DFT results

ωB97X-D3(BJ) run on gaseous GeCl3(NH2), name: aminotrichlorogermane finished: shortest Ge-Cl distance (center to ligand) = 2.116 Å, longest Ge-Cl distance (center to ligand) = 2.132 Å, Ge-N distance = 1.800 Å, smallest Cl-Ge-Cl angle = 107 degrees, largest Cl-Ge-Cl angle = 111 degrees, smallest Cl-Ge-N angle = 108 degrees